DFT results

r²SCAN run on Hf5Al4 [P6_3/mcm, no. 193] finished: enthalpy of formation = -0.37 eV atom⁻¹
r²SCAN run on MgCoGe [P4/nmm, no. 129] finished: enthalpy of formation = -0.21 eV atom⁻¹
r2SCAN+rVV10 run on TlLuW2O8 [P-3m1] finished: enthalpy of formation = -2.51 eV atom⁻¹
r2SCAN+rVV10 run on H2OF3 [P2, no. 3] finished: enthalpy of formation = -1.14 eV atom⁻¹
optB86b-vdW run on CaSeO2 [P-1] finished: enthalpy of formation = -1.97 eV atom⁻¹
r²SCAN run on Ba2PtH2S [P-6m2, no. 187] finished: enthalpy of formation = -1.22 eV atom⁻¹
r²SCAN run on Th3Pt4 [R-3, no. 148] finished: enthalpy of formation = -1.31 eV atom⁻¹
r²SCAN run on La3NS3 [Pnma, no. 62] finished: enthalpy of formation = -2.34 eV atom⁻¹
r2SCAN+rVV10 run on NaCa3Ag2O6 [Cm, no. 8] finished: enthalpy of formation = -1.91 eV atom⁻¹
r2SCAN+rVV10 run on Tl2PtSiSe4 [I4/mcm] finished: enthalpy of formation = -0.50 eV atom⁻¹
GGA-PBEsol run on RhPdH2 [P4/nmm, no. 129] finished: enthalpy of formation = -0.09 eV atom⁻¹
r2SCAN+rVV10 run on Sc2NCl2 [P-3m1] finished: enthalpy of formation = -2.34 eV atom⁻¹
r2SCAN+rVV10 run on Cs2RbAlAs2 [Ibam] finished: enthalpy of formation = -0.68 eV atom⁻¹
r²SCAN run on TlScO2 [Pmmn, no. 59] finished: enthalpy of formation = -2.62 eV atom⁻¹
r2SCAN+rVV10 run on CuSi2AsP2 [Cc] finished: enthalpy of formation = -0.22 eV atom⁻¹
r²SCAN run on Pb3V2O8 [R-3m, no. 166] finished: enthalpy of formation = -2.05 eV atom⁻¹; vs experiment: Pb3V2O8 (P21/c): formation enthalpy -2374 kJ/mol, or -1.893 eV/atom (298 K)
r²SCAN run on Ba3B2N4 [Pnna, no. 52] finished: enthalpy of formation = -0.72 eV atom⁻¹
r²SCAN run on Hf2CoCuSn2 [P-42c, no. 112] finished: enthalpy of formation = -0.45 eV atom⁻¹
HSE06+D3 run on SnS [C2/m, no. 12] finished: enthalpy of formation = -0.52 eV atom⁻¹; vs experiment: SnS (Pnma): formation enthalpy -100 kJ/mol (298 K)
r²SCAN run on Sc2CO [R-3m, no. 166] finished: enthalpy of formation = -1.63 eV atom⁻¹
rev-vdW-DF2 run on TlCa2SbSe4 [Cmmm, no. 65] finished: enthalpy of formation = -1.21 eV atom⁻¹
r2SCAN+rVV10 run on KInSe2 [I-42d] finished: enthalpy of formation = -1.06 eV atom⁻¹
r²SCAN run on Cs6HgC48 [P6/mmm, no. 191] finished: enthalpy of formation = -0.07 eV atom⁻¹
r²SCAN run on Ti2Mo [I4/mmm, no. 139] finished: enthalpy of formation = -0.04 eV atom⁻¹
r2SCAN+rVV10 run on YPtSb [F-43m] finished: enthalpy of formation = -1.34 eV atom⁻¹
HSE run on SrZn2N2 [P-3m1, no. 164] finished: enthalpy of formation = -0.29 eV atom⁻¹
r²SCAN run on IrSbS [P2_1/c, no. 14] finished: enthalpy of formation = -0.56 eV atom⁻¹
GGA-PBE run on CeRuP [I4_1md, no. 109] finished: enthalpy of formation = -1.00 eV atom⁻¹
r²SCAN run on YZrSb [I4/mmm, no. 139] finished: enthalpy of formation = -0.94 eV atom⁻¹
r²SCAN run on TiCrH3 [R3m, no. 160] finished: enthalpy of formation = -0.26 eV atom⁻¹
r2SCAN+rVV10 run on AgSbI4 [P2/m, no. 10] finished: enthalpy of formation = -0.31 eV atom⁻¹
r2SCAN+rVV10 run on RhAsS [Pca2_1, no. 29] finished: enthalpy of formation = -0.77 eV atom⁻¹